MACE-MPA-0 (machine-learned potential) predicts that FeRh4ZnPb2 in P4/mmm has a volume of 16.2 Å³/atom.